crystal, symmetry, functional, calculated band gap [eV]
Bi₂AcLi₂Hg, "P-3m1, #164", DFT-HSE06, 0.00